Simulation summary

monoclinic CuNCl (space group C2/m)
functional: r²SCAN+D3
formation energy: -0.40 eV atom⁻¹

rock-salt SrTe (space group Fm3̄m)
functional: DD-RSH-CAM with spin-orbit coupling
calculated DD-RSH-CAM minimum direct gap minus fundamental gap: 0.86 eV

KFeCl4 (space group P1)
functional: r²SCAN+U+rVV10
highest magnetic moment on any atom: 3.90 μ_B

orthorhombic CrMnLi₄N₄ (space group Pmmn)
functional: r²SCAN
net magnetization: 0.00 Bohr magnetons per atom